gas-phase reaction Al(EtCp)Cl2 → AlCl2 + EtCp by RPBE//PBE0-D3(BJ) (remark: not checked against measurements) → reaction enthalpy at 298 K 257.2 kJ/mol
amorphous indium-gallium oxide (3:1 In:Ga), Ga atom (bonded to 4 O; 3.73 Å from the defect) at an O vacancy (charge +2; the missing O was bonded to 2 In and 1 Ga; nearest metals In at 2.5 Å, In at 2.6 Å, Ga at 2.9 Å, Ga at 3.1 Å and In at 3.5 Å) by DFT (r2SCAN) (remark: such values missed their lab check; a learned potential made the glass; the sign means little, as η is near 1) → quadrupole coupling C_Q of ⁷¹Ga -7.2 MHz, field-gradient asymmetry η 0.94
the gas-phase dissociation MnOBr → MnBr + O by CCSD(T)//ωB97X-D3(BJ) (remark: not checked against measurements) → bond dissociation energy at 0 K 3.94 eV
InGaZnO4 (amorphous, quench rate = 270 K/ps), O atom (bonded to 1 In and 2 Ga; 3.10 Å from the defect) at an O vacancy (charge +2; the missing O was bonded to 1 In and 2 Ga; nearest metals Ga at 1.6 Å, Ga at 2.1 Å, In at 2.3 Å, In at 3.3 Å and Zn at 3.6 Å) by LAK on r2SCAN geometries (remark: such values missed their lab check; a learned potential made the glass; includes a lasting rearrangement of the glass) → quadrupole coupling C_Q of ¹⁷O 5.19 MHz
[MoO2(O2)(H2O)2] in aqueous solution, roughly trigonal prismatic, singlet, ligand bound by 2 O; ligand, in any protonation state: peroxide by B3LYP-D4/C-PCM with no outer waters → highest harmonic wavenumber 3790 cm-1
gas-phase reaction GaF3 + HCl → GaClF2 + HF by transition-state theory with Eckart tunneling on PBE0-D3(BJ)//ωB97X-D3(BJ) (remark: the same calculation in ωB97M-V missed its lab check on rates; overstated, as the saddle lies below the reactants) → log10 of the rate constant in cm³ molecule⁻¹ s⁻¹ (100 °C, high-pressure limit) -9.4, log10 of the rate constant in cm³ molecule⁻¹ s⁻¹ (200 °C, high-pressure limit) -9.4, log10 of the rate constant in cm³ molecule⁻¹ s⁻¹ (300 °C, high-pressure limit) -9.6, log10 of the rate constant in cm³ molecule⁻¹ s⁻¹ (400 °C, high-pressure limit) -9.9
Al_i in amorphous TeO2, charge +1, Fermi level at mid-gap, mean over cells' lowest sites by r2SCAN+rVV10 on r2SCAN geometries (remark: not checked against measurements; a learned potential made the glass) → solution energy (against bulk Al) -5.05 eV, solution energy (against a free Al atom) -8.79 eV
wz-AlN with a cation-site In concentration of 33.3%, (0001) film at 0% biaxial strain, one quasi-random Al32In16N48 cell by DFT (LDA) (remark: not checked against measurements) → longitudinal sound speed along c at open circuit 8.38 km/s
aqueous [Co(C2H4NO2)(H2O)4]⁺, octahedral, quartet, ligand bound by 1 amine N and 1 carboxyl O; ligand, in any protonation state: glycinate by ωB97M-V/SMD//B3LYP-D4 with no outer waters → intrinsic atomic orbital charge on Co 1.41 e, intrinsic atomic orbital charge on the glycinate ligand -0.74 e, mean intrinsic atomic orbital charge per water ligand 0.08 e, intrinsic atomic orbital charge on the most positive H 0.434 e, spin population on Co 2.78
gas-phase dissociation Si(OMe)3(OiPr)⁺ → Si(OMe)2(OiPr) + OCH3⁺ (rearranged) by ωB97M-V//ωB97X-D3(BJ) (remark: not checked against measurements) → dissociation energy at 0 K 3.24 eV
Ge-doped rutile TiO2 (7 Ge replacing Ti in 8 formula units), one quasi-random cell, stress-free, space group Immm by r2SCAN+rVV10 (remark: not checked against measurements) → effective coordination number of Ti 6, largest displacement of Ti from its ideal site 0.00 Å, largest displacement of O from its ideal site 0.05 Å
the gas-phase reaction MoF5(OEt) → MoF5 + OEt by a collision-limit estimate on ωB97M(2)//PBE0-D3(BJ) (remark: not checked against measurements) → log10 of an upper bound on the high-pressure rate constant in s⁻¹ (200 °C) -10.5, log10 of an upper bound on the high-pressure rate constant in s⁻¹ (300 °C) -5.1, log10 of an upper bound on the high-pressure rate constant in s⁻¹ (400 °C) -1.4
Si(100)-(2×1), with one H on each dimer atom, surface Si atom (bonded to 3 Si, and to O of the adsorbate; level with the adsorbate-free surface's top heavy atom) beside reacted butanal (turned into C4H9O (with H from the slab, on Si)), coverage 0.85 per nm² by HSE06 ΔSCF on r2SCAN+rVV10 geometries (remark: other products may be lower) → core-level Si 2p3/2 binding energy (from the vacuum level of the adsorbate-free surface, calibrated to one measured line) 104.74 eV, core-level Si 2p3/2 binding-energy shift (relative to the substrate's own line) 0.83 eV
SiHMe3 adsorbed on fluorinated β-Ga2O3(010), with 2.9 terminal F and 8.7 bridging F per nm², coverage 0.73 per nm², reacted: split into SiC3H9 (on F) and H (on Ga), 1 Si-H bond opened by HSE06-D3//r2SCAN+rVV10 (remark: not checked against measurements; the surface is metastable, as it has a lower form; other products may be lower) → reactive adsorption energy from the gas (negative if exothermic) -1.93 eV
clean (0001) facet of Ru, reaction RuO4 → RuO3* + O* at a full inhibitor layer of C6H6 (bound by C6H6 → C6H6*; 2.5 per nm²), 1.57 nm² cell, gas at 10 Pa by transition-state theory on rev-vdW-DF2//r2SCAN+rVV10 (remark: not checked against measurements; an upper limit; includes a rearrangement of the surface; the inhibitors move aside, over an unknown barrier; with estimated vibrations) → log10 of the net rate per site in s⁻¹, ignoring competing reactions (150 °C) 4.3, log10 of the net rate per site in s⁻¹, ignoring competing reactions (250 °C) 4.3, log10 of the net rate per site in s⁻¹, ignoring competing reactions (350 °C) 4.2
adsorbed MoCl4 on silicon-terminated MoSi2(10-11) (hexagonal polymorph) by optB88-vdW//rev-vdW-DF2 (remark: the same calculation in rev-vdW-DF2 missed its lab check on binding energies; the surface itself rearranges; some starts fell apart, so it may be short-lived) → harmonic free energy of adsorption at 10 Pa (200 °C) -0.99 eV, harmonic free energy of adsorption at 10 Pa (300 °C) -0.71 eV, harmonic free energy of adsorption at 10 Pa (400 °C) -0.42 eV